First-principles data

amorphous InGaZnO4 of low density (5.24 g/cm³), Zn atom (neighbours O at 1.85, 1.86 and 1.90 Å; nearest metal Ga at 3.10 Å; 2.3 Å from the defect) at an O vacancy (charge +2; the missing O was bonded to 2 Ga and 1 Zn; nearest metals Zn at 2.3 Å, Ga at 2.5 Å, Ga at 2.7 Å, In at 3.3 Å and Ga at 3.8 Å) by LAK ΔSCF on r2SCAN geometries (remark: not checked against measurements; a learned potential made the glass; includes a lasting rearrangement of the glass; without the cell's charged background, about 0.2 eV higher per unit of positive charge) → Zn 2p BE shift vs. mean Zn BE of the defect-free film 0.45 eV
Ti-doped Pbcn HfO2 (6.25 cat.% Ti), zero stress, one Hf30Ti2O64 special quasirandom structure (SQS) by DFT (LDA) (remark: not checked against measurements) → relative energy with respect to the ferroelectric Pca2_1 phase 102.2 meV per formula unit
4H-silicon carbide (P63mc, no. 186), Si_C–H_i, 4H polytype, charge -1, Cs symmetry, local vibrational mode: the 3rd highest of 3 by DFT-r2SCAN → harmonic wavenumber ν̃ 1348 cm^-1, harmonic wavenumber with deuterium substituted for the hydrogen atom of the defect 1002 cm^-1
otherwise H-covered Ge(110), band of the twist of SiH2 bonded to C and Ge (mixed with the rock of CH3 bonded to Si; one mode per cell) at the reacting site after the step SiH3CH3(g) → SiH2CH3* + H* (at two bonded surface atoms (bare Ge and bare Ge)), 1.4 nm² cell by rev-vdW-DF2 (remark: not checked against measurements; the product may have lower forms) → per-cell infrared absorption intensity for light polarized normal to the surface 0.4 km/mol
gold (Fm-3m, no. 225), Zr_Au center by PBEsol + defect scattering theory → specific residual resistivity (dilute limit) 11.9 μΩ cm per at.%
wurtzite AlN doped with 33.3% Sc on the cation sites, Al32Sc16N48 SQS (one configuration), (0001) film strained biaxially by -3%, homogeneous +P to -P or reverse switching through the layered hexagonal structure by DFT (LDA) (remark: not checked against measurements) → ΔE_sw (switching barrier) 415.9 meV per formula unit, ΔE(reversed − initial), same dopant site occupancy 1.3 meV per formula unit
amorphous In-Zn oxide (In:Zn = 1:5), Zn atom (bonded to 4 O; 2.89 Å from the defect) at interstitial H (charge +1; as a hydroxyl; nearest metals Zn at 2.3 Å, Zn at 2.4 Å, Zn at 2.4 Å, Zn at 2.5 Å and Zn at 2.9 Å) by LAK on r2SCAN geometries (remark: such values missed their lab check; a learned potential made the glass; includes a lasting rearrangement of the glass) → C_Q(⁶⁷Zn) -15.0 MHz
gas-phase dissociation InH(OMe) → In(OMe) + H by PBE0-D3(BJ)//ωB97X-D3(BJ) (remark: not checked against measurements) → ΔE_diss(0 K) 0.87 eV
rhombohedral perovskite LAO, H_i center, in the energetically most favorable arrangement on its migration route by DFT-r2SCAN (remark: rough, as the host's stress is far from linear; a rival form or path lies close; not checked against measurements) → lowest diagonal component of the elastic dipole tensor in its principal axes, for charge state +1 and a Fermi level at the valence band edge (positive if it swells the crystal) 1.0 eV, middle of the three eigenvalues of the elastic dipole P, charge state q = +1, Fermi level pinned at the VBM, P > 0 for expansion 3.2 eV, largest principal value of the elastic dipole tensor in charge state +1 with the Fermi level at the VBM (positive for lattice expansion) 11.2 eV
gas-phase formation of Al(SiH3)Cl2 and SiH3Cl from AlCl3 and Si2H6 by silylation by r2SCAN-D4//ωB97X-D3(BJ) (remark: not checked against measurements; part of the path wasn't followed, so the barrier may be higher) → activation enthalpy ΔH‡ at 298 K for the singlet pathway from isolated reactants 111.8 kJ mol⁻¹
anatase polymorph of TiO2 with 1 O-site vacancy and substitution of 2 Ti by Sc per 12 formula units, space group P1, lowest-energy configuration sampled, fully relaxed at zero pressure, a ≤ b in the parent anatase frame, single domain, strain held fixed, 0 K by DFT-PBEsol (remark: the same calculation in r2SCAN+rVV10 missed its lab check; the field probably drives it into or near another form; the cell is polar, so this may be a frozen ferroelectric's response) → effective k value along b over ±1 MV/cm 69.4, induced polarisation along the b axis at 1 MV/cm, in the stiffer sense 3.12 μC/cm², energy storage density at 1 MV/cm along b, in the stiffer direction 1.48 J/cm³, b-axis polarization induced by a 1 MV/cm field of the softer polarity 8.99 μC/cm², stored energy density ∫E dP from 0 to 1 MV/cm along b, on the softer side of the P–E curve 5.71 J/cm³
C (Fd-3m), Hf on C's site by G₀W₀@r2SCAN + r2SCAN relaxation energies (remark: spin-orbit coupling matters here, and is left out; less sure for a partly filled d or f shell; the host's gap may be too narrow; not converged with the cell's size; not checked against measurements) → (+1/0) charge transition level above the VBM 0.79 eV
monoclinic HfO2 (P21/c), Ba on Hf's site next to N on O's site, charge +3, at a 3-fold site of O, C1 symmetry, local vibrational mode: the 2nd highest of 2, mainly a stretch of O-N by PBEsol at r2SCAN's lattice (remark: its lab check passed, but had no case like this) → harmonic wavenumber ν̃ 1160 cm^-1
isolated neutral Ge–Kr atom pair, lowest electronic state found, unrestricted calculation by scalar-relativistic r2SCAN → expectation value of the S² operator with the atoms 0.25 Å apart 2.00, expectation value of the S² operator with the atoms 0.3 Å apart 0.00, expectation value of the S² operator with the atoms 0.35 Å apart 0.00, expectation value of the S² operator with the atoms 0.4 Å apart 0.00, expectation value of the S² operator with the atoms 0.45 Å apart 0.00, expectation value of the S² operator with the atoms 0.5 Å apart 0.00
OH-terminated a-WO3 (4.1 OH/nm²) as a model for tungsten native oxide, reaction O-H* + Hf(MeCp)2Me2 → O-Hf(MeCp)2Me* + CH4 (Hf(MeCp)2Me2 = dimethylbis(methylcyclopentadienyl)hafnium), 10 Pa gas pressure, 1.46 nm² cell by transition-state theory on rev-vdW-DF2//r2SCAN+rVV10 (remark: this method missed its lab check on sticking probabilities; one patch of a glass that a learned potential made) → activation energy for reaction out of the adsorbed state from the Arrhenius equation at 250 °C 0.18 eV, log10(k/s⁻¹) from the adsorbed state at 250 °C 10.2, log10(k_rev/s⁻¹) at 250 °C -8.2, log10 γ (γ = reaction probability per collision) at 250 °C -0.5
splitting of CH2N(CH2)NH2* into co-products CH2NCH2* and NH2* on the (111) face of iridium by harmonic transition-state theory on RPBE//rev-vdW-DF2 → log10(k_f/s⁻¹) at 200 °C 4.3, log10(k_f/s⁻¹) at 300 °C 6.2, log10(k_f/s⁻¹) at 400 °C 7.6, log10 of the reverse reaction rate per site in s⁻¹ at unit coverages and 300 °C 0.4
oxygen vacancy (V_O) close to the interface between amorphous SiO2 and amorphous InGaZnO4, 2.2 Å deep in a-InGaZnO4 from interface 2, bonded to 1 Ga and 2 Zn, for E_F at the valence band edge of a-InGaZnO4 and O2 molecules as the reservoir by HISS (remark: one site in one model; not checked against measurements) → ΔH_f (q = +1) 1.39 eV, ΔH_f (q = 0) 4.12 eV
intermediate in the aqueous cleavage of the Si-N bond of Si(OH)3-NH2 (a cluster model of silicon nitride) by H3PO4, 3 further explicit waters, etchant at 1 mol/L, associative path; at this point: adduct by ωB97M-V/SMD//B3LYP-D4 → Wiberg bond order between the central Si and the leaving N 0.42, IAO charge on the central Si atom 1.86 e, net atomic charge of the leaving N from IAO population analysis -0.77 e
clean Ru(0001), Mo atom (in F5Mo; bonded to 5 F, and to Ru of the surface) of the adsorbed product of the step MoF6 → MoF5* + F*, 0.99 nm⁻² coverage by RPBE ΔSCF on r2SCAN+rVV10 geometries (remark: its lab check passed, but had no case like this; its calibration, in a metal, may not carry over; the product may have lower forms; less sure for a transition metal in a compound) → Fermi-referenced Mo 3d5/2 XPS binding energy calibrated to a single measured peak 229.87 eV
amorphous phase of In-Ga-Zn-O with 1:1:2 cation stoichiometry, O atom (neighbours Zn at 1.92 Å (which has 5 O), Ga at 2.06 Å (6 O), Zn at 2.08 Å (4 O), In at 2.12 Å (6 O)), quenched, defect-free, sample ID 2, 1 eV broadening applied, energy calibrant: measured ZnO peak by LAK with a full core hole on r2SCAN geometries (remark: not checked against measurements; a learned potential made the glass) → absolute height of the 1st of 3 peaks in the oxygen K-edge absorption spectrum 1.12 Mb, peak absorption cross section at the oxygen K edge (2nd peak out of 3) 0.86 Mb, O K-edge absorption cross section at the 3rd of 3 peaks 0.44 Mb
a-WO3 (4.1 OH/nm², model of W native oxide) vs. a-SiO2 (4.1 OH/nm²), initial uptake of tetrakis(ethylmethylamido)hafnium with no inhibitor, gas-phase precursor at a pressure of 10 Pa by transition-state theory on r2SCAN+rVV10 (no better than guessing on published processes) (remark: this method missed its lab check on sticking probabilities; first steps on ideal surfaces, not a film's selectivity; one patch of a glass that a learned potential made; the slab has a lower form; this approach missed its lab check on selectivity; uptake on SiO2 may be too high; uptake on oxidised W may be too high) → log10 of the uptake rate on oxidised W over that on SiO2 at 150 °C 0.0, log10 of the uptake rate on oxidised W over that on SiO2 at 250 °C 0.0, log10 of the uptake rate on oxidised W over that on SiO2 at 350 °C 0.0
amorphous In2O3, O atom (bonded to 4 In at 2.10 to 2.36 Å), defect-free, quenched sample 4 by DFT-r2SCAN (remark: such values missed their lab check; a learned potential made the glass) → C_Q (e²qQ/h) of ¹⁷O 2.55 MHz, η_Q 0.25
a-SiO2 (4.1 OH/nm²), reaction O-[C3H9Si]* + AlMe2(OiPr) → O-AlMe(OiPr)* + [C3H9Si]Me (AlMe2(OiPr) = isopropoxodimethylaluminium) at a full inhibitor layer of (dimethylamino)trimethylsilane (bound by SiMe3(NMe2) + H* → SiC3H9* + C2H7N; 2.8 per nm²), less one molecule per cell,, 1.45 nm² supercell by ωB97M-V//r2SCAN+rVV10 (remark: not checked against measurements; one patch of a glass that a learned potential made; the slab has a lower form) → transition-state energy relative to the separated reactants 0.45 eV, ΔE‡ (from the adsorbed state) 1.60 eV, reaction energy to the adsorbed products, relative to the separated reactants -1.38 eV, reaction energy from the separated reactants to the separated products -1.28 eV
the gas-phase dissociative ionization e⁻ + Ga(dmae) → Ga + dmae⁺ (rearranged) + 2 e⁻, dmae: 2-dimethylaminoethoxo by ωB97M-V//ωB97X-D3(BJ) (remark: not checked against measurements) → thermodynamic threshold (T = 0 K) 9.23 eV
CuAu-type LiBi by r2SCAN + Boltzmann transport (remark: this method missed its lab check) → a-axis phonon-limited resistivity at 673 K 22.0 μΩ cm, ρ_ph along the c axis at 673 K 56.9 μΩ cm, phonon-limited electrical resistivity at 673 K, averaged over directions 27.7 μΩ cm
Si(100)-(2×1), with one F on each dimer atom, etch step (*Si)2(*SiF)SiF + NH3(g) → (*Si)2(*SiF)Si(NH2) + HF(g) (NH3 replacing F), 1.18 nm² cell by rev-vdW-DF2//r2SCAN+rVV10 (remark: not checked against measurements) → E_ads = E(surface + reactant) − E(surface) − E(reactant) -0.54 eV, reaction energy from separated reactants to separated products 0.49 eV, ΔE (separated reactants → adsorbed products) -0.05 eV, E_des of the gaseous product 0.54 eV
one Cu atom on suspended graphene with a C mono-vacancy under 4% tensile biaxial strain by HSE06+rVV10 on r2SCAN+rVV10 geometries (remark: not checked against measurements; leaving the opening costs more) → permeation barrier across the sheet, referenced to the landing site 0.55 eV
oxygen vacancy (V_O) close to the interface between amorphous HfO2 and amorphous SiO2, 0.3 Å into the amorphous HfO2 from interface 1, total charge 0, reaction: the O vacancy + H2 → 2 H on its cations by r2SCAN + transition-state theory with a kT/h prefactor (remark: one path at one site in one model; the H2 is bound to the site; not checked against measurements) → common logarithm of the zero-point-corrected back-reaction rate in s⁻¹ at 125 °C -3.5, common logarithm of the zero-point-corrected back-reaction rate in s⁻¹ at 400 °C 3.4
gaseous Cr(dmap)3, dmap: 1-dimethylamino-2-propoxo by ωB97M-V//PBE0-D3(BJ) → ground-state spin multiplicity 4
bare W(110), reaction Mo(NMe2)4 → C8H23MoN4* + H* (by C-H scission; Mo(NMe2)4 = tetrakis(dimethylamido)molybdenum), 1.13 nm² cell by RPBE//r2SCAN+rVV10 (remark: r2SCAN+rVV10 missed its lab check on barriers; a lower, reacted state exists; other bonds change too; the adsorbed molecule has a nearly broken bond) → ΔE‡ (from the adsorbed state) 0.52 eV
all-amorphous Al2O3-on-InGaZnO4 stack, O atom (bonded to 3 Al at 1.77 to 2.00 Å; 2.2 Å from the defect's centre; 5.4 Å into the amorphous Al2O3 from the interface) at an O vacancy (charge +2; 5.1 Å into the amorphous Al2O3 from the interface) in a stack by HSE06 ΔSCF (remark: atoms' shifts narrowly missed their lab check; one small model of the interface; includes a wider rearrangement of the stack) → O 1s core-level shift (CLS) referenced to the same atom in the defect-free cell 1.07 eV
amorphous phase of In-Ga-Zn-O with 2:3:1 cation stoichiometry, O atom (bonded to 3 In and 1 Zn at 2.08 to 2.19 Å), undefected host, quenched structure no. 1 by LAK on r2SCAN geometries (remark: such values missed their lab check; a learned potential made the glass) → C_Q (e²qQ/h) of ¹⁷O 2.86 MHz